First-principles data

| compound | system | functional | remark | theoretical Eg [eV] |
|---|---|---|---|---|
| CSiSnV | two-dimensional (2D) nanosheet | DFT-PBE | not the ground state | 0.00 |